crystal  case  method  remark  result
bare a-HfO₂  reaction MoCl5 → MoCl4* + Cl*, 1.19 nm² cell, gas at 10 Pa  transition-state theory on r2SCAN+rVV10  this method missed its lab check on sticking probabilities; an upper limit; no saddle was found; one patch of a glass that a learned potential made  log10 of the net turnover frequency in s⁻¹ at 150 °C, neglecting competing reactions 4.2; log10 of the net turnover frequency in s⁻¹ at 250 °C, neglecting competing reactions 4.1; log10 of the net turnover frequency in s⁻¹ at 350 °C, neglecting competing reactions 4.1; log10 of the net turnover frequency in s⁻¹ at 450 °C, neglecting competing reactions 4.1
bare Mo(110)  reaction [C4H9O3P]H* + Hf(NMe2)4 → [C4H9O3P]Hf(NMe2)3* + HNMe2 (Hf(NMe2)4 = tetrakis(dimethylamido)hafnium) at a full inhibitor layer of butylphosphonic acid (bound by BuPO3H2 → PC4H10O3* + ½ H2; 5.9 per nm²), less one molecule per cell,, 1.54 nm² cell, gas at 10 Pa  transition-state theory on r2SCAN+rVV10  not checked against measurements; a structure isn't fully relaxed; from a constrained structure, not a true saddle; the final products' energy is unknown; the reference layer relaxed to a lower form; with estimated vibrations  log10 of the net turnover frequency in s⁻¹ at 150 °C, neglecting competing reactions -47.2; log10 of the net turnover frequency in s⁻¹ at 250 °C, neglecting competing reactions -39.4; log10 of the net turnover frequency in s⁻¹ at 350 °C, neglecting competing reactions -34.0